| formula | symmetry | functional | mean atomic volume [Å3/atom] |
|---|---|---|---|
| Pt2Al3 | P-3m1 | optB88-vdW | 16.3 |
| LaYCu₂S₄ | P3̄m1 | optB88-vdW | 27.7 |